First-principles data

orthorhombic Ti2HfAs (space group Cmcm, no. 63) | DFT-r2SCAN | zz component of the Hf electric-field-gradient tensor in its principal axis system: -13.4 ×10²¹ V/m² | electric field gradient asymmetry η at the hafnium nucleus: 0.92 | modulus of the hafnium nuclear quadrupole coupling e²Qq/h: 1090 MHz | highest ν_NQR(Hf): 212 MHz | zz component of the Ti electric-field-gradient tensor in its principal axis system: -1.85 ×10²¹ V/m² | electric field gradient asymmetry η at the titanium nucleus: 0.59